Simulation summary

With r²SCAN, we obtain for Rb3As7 [P-1] an electronic permittivity by r2SCAN of 4.93.

With r²SCAN, we obtain for rhombohedral NaLi<sub>2</sub>AlF<sub>6</sub> [R3, rhombohedral] an electronic permittivity by r2SCAN of 1.90.

Calculations on CaB2Se4 [Cccm] with r²SCAN yield an electronic permittivity by r2SCAN of 5.93.

Calculations on tetragonal Ca<sub>2</sub>Cl<sub>3</sub>F [P4<sub>2</sub>/mcm, tetragonal] with r²SCAN yield an electronic permittivity by r2SCAN of 2.85.

With r²SCAN, we obtain for ilmenite-type calcium stannate an electronic permittivity by r2SCAN of 3.56.

Calculations on NaMoO2 [P-1] with r²SCAN yield an electronic permittivity by r2SCAN of 8.00.

With r²SCAN, we obtain for monoclinic lutetium chloride [C2/m, monoclinic] an electronic permittivity by r2SCAN of 2.75.

With r²SCAN, we obtain for orthorhombic strontium metatantalate [Pbam, orthorhombic] an electronic permittivity by r2SCAN of 4.37.

Calculations on NaLaLu2O5 [Cm] with r²SCAN yield an electronic permittivity by r2SCAN of 3.79.

With r²SCAN, we obtain for monoclinic TlAl<sub>2</sub>TeBr<sub>5</sub> [Pm, monoclinic] an electronic permittivity by r2SCAN of 3.55.

Calculations on tetragonal lithium tetrafluoroborate [I4<sub>1</sub>/amd, tetragonal] with r²SCAN yield an electronic permittivity by r2SCAN of 1.89.

With r²SCAN, we obtain for tetragonal Na<sub>2</sub>PbI<sub>4</sub> [I4/mmm, tetragonal] an electronic permittivity by r2SCAN of 4.76.

Calculations on triclinic Pb<sub>3</sub>TiO<sub>5</sub> [P1, triclinic] with r²SCAN yield an electronic permittivity by r2SCAN of 5.25.

With r²SCAN, we obtain for rhombohedral KNaLu<sub>2</sub>O<sub>4</sub> [R-3m, rhombohedral] an electronic permittivity by r2SCAN of 3.43.

Calculations on Li6SrON2 [R3m] with r²SCAN yield an electronic permittivity by r2SCAN of 4.42.

Calculations on orthorhombic barium magnesium fluoride [Cmc2<sub>1</sub>, orthorhombic] with r²SCAN yield an electronic permittivity by r2SCAN of 2.21.

Calculations on rhombohedral Cs<sub>5</sub>I<sub>4</sub>Br [R-3m, rhombohedral] with r²SCAN yield an electronic permittivity by r2SCAN of 3.14.

Calculations on orthorhombic rubidium peroxide [Immm, orthorhombic] with r²SCAN yield an electronic permittivity by r2SCAN of 2.57.

Calculations on rhombohedral TlLuSe<sub>2</sub> [R-3m, rhombohedral] with r²SCAN yield an electronic permittivity by r2SCAN of 7.56.

With r²SCAN, we obtain for BaCa2As2 [P-3m1] an electronic permittivity by r2SCAN of 6.46.

Calculations on alpha-germanium telluride [R3m, rhombohedral] with r²SCAN yield an electronic permittivity by r2SCAN of 37.41. As measured, GeTe (R3m) has an electronic permittivity of 37 (crystalline, degenerate p-type).

With r²SCAN, we obtain for Ca2Al2O5 [Pmc21] an electronic permittivity by r2SCAN of 3.22.

Calculations on RbTlSe2 [I4/mcm] with r²SCAN yield an electronic permittivity by r2SCAN of 6.37.

With r²SCAN, we obtain for rhombohedral InGaTe<sub>2</sub> [R3m, rhombohedral] an electronic permittivity by r2SCAN of 8.16.

Calculations on orthorhombic NaGeO(PO<sub>4</sub>) [Pna2<sub>1</sub>, orthorhombic] with r²SCAN yield an electronic permittivity by r2SCAN of 2.70.

Calculations on monoclinic SrCaCu<sub>4</sub>S<sub>4</sub> [P2/m, monoclinic] with r²SCAN yield an electronic permittivity by r2SCAN of 7.44.

Calculations on tetragonal SrAuF [P4/nmm, tetragonal] with r²SCAN yield an electronic permittivity by r2SCAN of 9.80.

With r²SCAN, we obtain for InGaSe2 [R3m] an electronic permittivity by r2SCAN of 7.12.

Calculations on orthorhombic potassium strontium vanadate [Pnma, orthorhombic] with r²SCAN yield an electronic permittivity by r2SCAN of 3.17.

Calculations on rhombohedral K<sub>3</sub>Sc(O<sub>2</sub>)<sub>3</sub> [R-3c, rhombohedral] with r²SCAN yield an electronic permittivity by r2SCAN of 2.47.

With r²SCAN, we obtain for monoclinic RbBS<sub>3</sub> [P2<sub>1</sub>/c, monoclinic] an electronic permittivity by r2SCAN of 3.72.

Calculations on monoclinic Tl<sub>2</sub>TeCl<sub>6</sub> [P2<sub>1</sub>/c, monoclinic] with r²SCAN yield an electronic permittivity by r2SCAN of 4.20.